Calculations on Ru₅Ag₂ [I4/mmm, tetragonal] with r2SCAN+SOC yield a calculated VBM–CBM gap of 0.00 eV.
Calculations on ordered In₀.₈Al₀.₂As [Imm2, orthorhombic] with SG4 yield an atomic volume of 26.9 A^3/atom.
Calculations on SnHf₃H [Pm3̄m, cubic] with DFT-HSE06 yield a softest optical mode frequency at q = 0 (negative if unstable) of 118.4 cm^-1.
Calculations on Rh3Pd3Zn3In2Ga [Cmm2] with PET-OMat-S (machine-learned potential) yield a shear modulus (VRH average) of 43.57 GPa, a Young's modulus E in the Hill approximation of 118.7 GPa, a maximum zone-centre phonon frequency ω_max of the modelled cell of 211.4 cm^-1, a Hill-averaged Poisson ratio of 0.362, a polycrystalline longitudinal elastic wave velocity vl of 4.448 km s⁻¹ and a transverse sound velocity vt of the polycrystalline aggregate of 2.070 km s⁻¹.
Calculations on Cu₂PbO₂ [I4₁/amd, tetragonal] with DFT-HSE06 yield a heat of formation of -0.61 eV/atom.
Calculations on Co₂TaTiSi₂ [Amm2, orthorhombic] with DFT-PBEsol yield an atomic volume of 12.8 A^3/atom.
Calculations on Pt₂LuSi₂ [I4/mmm, tetragonal] with DFT-r2SCAN yield a heat of formation of -1.02 eV/atom.
Calculations on ordered InP₀.₂As₀.₄Sb₀.₄ [C2/m, monoclinic] ([001], [010] shear strain component = +2.25%) with DFT-PBEsol yield a softest optical mode frequency at q = 0 (negative if unstable) of 40.29 cm^-1.
Calculations on SrCaTi2SnO8 [Cm] with Hartree-Fock (remark: doubtful: the cell is unstable against strain in DFT) yield a shear modulus (VRH average) of 62.12 GPa, a Young's modulus E in the Hill approximation of 162.5 GPa, a Hill-averaged Poisson ratio of 0.308, a polycrystalline longitudinal elastic wave velocity vl of 7.109 km s⁻¹, a transverse sound velocity vt of the polycrystalline aggregate of 3.745 km s⁻¹ and a Debye characteristic temperature from elastic data of 522.8 K.
With DFT-HSE06, we obtain for Ga₄NP₂As [P4̄m2, tetragonal] a calculated direct gap Eg,dir of 1.084 eV.
With DFT-r2SCAN, we obtain for PbZrHf₂O₈ [I4̄, tetragonal] a relative permittivity εr (electronic contribution, averaged over directions) of 5.319, a zero-frequency electronic refractive index (directional average) of 2.306 and a linear birefringence (e-ray index minus o-ray index) of -0.145.
With DFT-r2SCAN, we obtain for AgHTe [P2₁/m, monoclinic] a heat of formation of 0.06 eV/atom.
Calculations on TlLaK₂I₆ [R3, rhombohedral] with DFT-r2SCAN yield an atomic volume of 49.7 A^3/atom.
With MACE-MPA-0+D3(BJ) (machine-learned potential), we obtain for Ca₂SrTe₃ [P3̄m1, trigonal] a bulk modulus B0 of 38 GPa.
With DFT-r2SCAN, we obtain for CdBeSe₂ [Cm, monoclinic] (at a pressure of 1 GPa) a calculated VBM–CBM gap of 2.07 eV.
With DFT-PBEsol, we obtain for Al3As2Sb [I-4m2] an elastic stiffness coefficient c13 of 49.14 GPa, an elastic stiffness coefficient c33 of 95.33 GPa, an elastic stiffness coefficient c44 of 44.62 GPa, a Hill-averaged Poisson ratio of 0.272, an empirically estimated Vickers hardness of 5.272 GPa and a polycrystalline longitudinal elastic wave velocity vl of 5.339 km s⁻¹.
Calculations on Sn3S5Se [P31m] (+1.5% biaxial strain in the (0001) plane, other dimensions held) with rVV10 yield a total energy per atom referenced to zero strain of 4.655 meV/atom and a direction-averaged in-plane stress σip (positive for tension) of 1.988 GPa.
Calculations on ordered Sc₀.₂₅Al₀.₇₅N [P3m1, trigonal] ((0001) biaxial strain, ε∥ = +1%, ε⊥ = 0) with r2SCAN+rVV10 yield a calculated direct gap Eg,dir of 3.389 eV.
Calculations on TaGeSi [Cmmm, orthorhombic] with DFT-r2SCAN yield a density of electronic states g(E) within roughly 0.2 eV on either side of the Fermi level of 0.267 states/eV per atom, a direction-averaged Drude plasma frequency of 5.746 eV and a product of resistivity and electron mean free path, averaged over directions of 13.41 10⁻¹⁶ Ω m².
Calculations on ordered Hf₀.₅Zr₀.₅Ni₂B₂ [Cmmm, orthorhombic] with DFT-r2SCAN yield a ρ_calc of 8.925 g cm⁻³, a mean distance to the closest neighbouring atom of 2.082 Å, a lattice parameter a of 4.834 Å, a b of 8.721 Å, a unit cell dimension c of 4.835 Å and a mean bond length at the Hf site for 16-fold coordination of 2.672 Å.
Calculations on Pb2F2ClBr [P4mm] with PET-MAD-S 1.6 (machine-learned potential) yield a shear modulus (VRH average) of 18.78 GPa, a Young's modulus E in the Hill approximation of 49.46 GPa, an elastic stiffness coefficient c11 of 80.19 GPa, an elastic stiffness coefficient c12 of 38.87 GPa, an elastic stiffness coefficient c13 of 35.18 GPa and an elastic stiffness coefficient c33 of 46.59 GPa.
Calculations on RuB [P6̄m2, hexagonal] (biaxially strained by +2% in the (101̄0) plane) with SG4 yield a softest optical mode frequency at q = 0 (negative if unstable) of 524.7 cm^-1.
With PBEsol+DMFT, we obtain for LaCoAl [C2/m] a max. long-lived d moment (PM state) of 0.157 μB, a largest equal-time local magnetic moment of any d shell of 1.403 μB and a mass enhancement factor of 1.240.
With DFT-PBEsol, we obtain for Co2PtNiAl2 [P4mm] (remark: without LO-TO splitting) a highest optical phonon frequency at Γ of 375 cm^-1.